At the RPBE level, diffusion of the interstitial H along the Σ5 (310)[001] symmetric tilt grain boundary in CsCl-type NiAl (remark: not checked against measurements) shows a segregation energy relative to the same defect in bulk NiAl (negative = favourable) of -0.69 eV.